Task: estimate the transition-state theory on RPBE with PBEsol's prefactor result for a single Ru adatom at an A step (with a square microfacet) of Pd(111) (remark: the same calculation in r2SCAN+rVV10 missed its lab check on barriers; the adatom is metastable, as it's lower once it enters or rearranges the surface; the slab's magnetism may be an artefact; the prefactor is assumed, and may be tenfold off; only a scale, as the barrier is under 3 kT).
Answer: interlayer mass-transport rate per path, exchange mechanism, downward, at 25 °C 1.6e+12 s⁻¹, interlayer mass-transport rate per path, exchange mechanism, downward, at 100 °C 1.7e+12 s⁻¹, interlayer mass-transport rate per path, exchange mechanism, downward, at 250 °C 1.9e+12 s⁻¹ and interlayer mass-transport rate per path, exchange mechanism, downward, at 400 °C 2e+12 s⁻¹

Task: estimate the DFT-r2SCAN result for Co in #225 (sheared along [1-10] on (111), cell otherwise free to relax) (remark: not checked against measurements).
Answer: engineering shear strain at peak shear stress 10.5 %

Q: What does optB88-vdW//rev-vdW-DF2 give for atomic H adsorbed on Si-terminated MnP-type RhSi(011) (axes b < a < c) precovered with 15.2 Si per nm² (lateral cell area: 1.58 nm²) (remark: the same calculation in rev-vdW-DF2 missed its lab check on clean surfaces)?
A: The energy of formation from H2(g) is -0.45 eV and the ΔΔE_ads vs. clean surface (positive = weaker binding) is -0.14 eV.

Task: estimate the r2SCAN+rVV10 on rescaled r2SCAN geometries result for B in an interstitial position (B_i) in V2N in #162 (stablest configuration, B reservoir: α-rhombohedral B) (remark: not checked against measurements; the lowest interstitial has a host atom off its site, which may take a high barrier to reach; in the undisturbed crystal it would dissolve less, bind to vacancies more strongly and perhaps move faster).
Answer: heat of solution without zero-point correction 0.62 eV